Simulation summary

At the ωB97M(2) with measured sublimation enthalpies and rev-vdW-DF2's formation energy of the solid level, the reaction Cu(acac)2(g) + Al(CH3)3(g) + 5/2 H2(g) → CuAl(s) + 2 CH3C(O)CHCCH2(g) + 3 CH4(g) + 2 H2O(g) (acac: acetylacetonate) (remark: the same calculation in ωB97M-V missed its lab check) shows a 298 K reaction enthalpy of 0.48 eV.

At the rev-vdW-DF2 level, I(ads) on tetragonal MoSi<sub>2</sub>(112) with Si termination and 8.1 Cl(ads) per nm² already present (1.24 nm² cell) (remark: this method missed its lab check on clean surfaces; the surface itself rearranges; the layer rearranges into a higher form than its reference, and a lower one may exist; the layer has a lower arrangement that the search missed; may include a further rebuilding of the surface) shows an adsorption energy E<sub>ads</sub> (negative = bound) of -1.47 eV and a change in adsorption energy relative to the clean surface (positive = weaker binding) of 1.24 eV.

According to rev-vdW-DF2, TiCl<sub>4</sub> on the Al-terminated (110) surface of γ-TiAl bearing 8.8 Cl atoms per nm² (1.37 nm² cell) (remark: the surface itself rearranges; the layer has a lower arrangement that the search missed; the search may have missed a lower arrangement of the layer; may include a further rebuilding of the surface; the layer is metastable) has a minimum adsorbate–surface Cl–Al distance of 2.53 Å and a maximum Ti-Cl bond length within the adsorbate of 2.29 Å.

At the r2SCAN + a Boltzmann size-effect model level, Lu2Ni2Al (Immm) ((010) top surface, current along [100], single crystal with fully diffuse surfaces) (remark: not checked against measurements; its bulk resistivity comes from a calculation that missed its lab check) shows a film resistivity ρ at t = 5 nm, T = 295 K of 15.1 μΩ-cm, a film resistivity ρ at t = 10 nm, T = 295 K of 12.9 μΩ-cm and a film resistivity ρ at t = 20 nm, T = 295 K of 11.7 μΩ-cm.

According to r²SCAN, the B-doped Σ11(113)[1-10] symmetric tilt grain boundary in bcc W (interstitial, 1.0 solute atoms per nm²) has a closest B-W approach of 2.23 Å, a boron solute charge by Bader partitioning of -1.26 e and a dilation normal to the GB plane relative to the clean GB of 0.02 Å.

At the ωB97M-V/SMD//B3LYP-D4 with 12 explicit outer waters plus a DLPNO-CCSD(T) correction found without them level, the aqueous equilibrium [Pb(C5H7O2)(H2O)3]⁺ ⇌ [Pb(C5H7O2)(OH)] + 2 H2O + H⁺ (ligand, in any protonation state: acetylacetonate) (remark: the same calculation in ωB97M-V/SMD missed its lab check; the method's mean absolute error on like measurements is 1.9 log units) shows an acidity constant pK_a at 25 °C of 8.2.

At the r2SCAN + T-matrix level, Se on C's site in 4H-SiC (P63mc) (4H polytype, hexagonal (h) C site, charge +2) (remark: not checked against measurements; the defect's scattering is probably a little low; a charged defect's resonance can depend on the cell's size) shows a lowest resonance frequency in phonon scattering from the phase shifts, including broad resonances of 5.5 THz.

At the LAK on r2SCAN geometries level, an O atom (bonded to 1 In and 3 Zn; 3.36 Å from the defect) at interstitial H (charge +1; as a hydroxyl; nearest metals Zn at 2.4 Å, Zn at 2.4 Å, Zn at 2.5 Å, In at 2.7 Å and Zn at 2.8 Å) in non-crystalline In–Ga–Zn oxide with [In]:[Ga]:[Zn] = 1:1:2 (remark: such values missed their lab check; a learned potential made the glass; includes a lasting rearrangement of the glass) shows a ¹⁷O QCC (C_Q) of -1.98 MHz.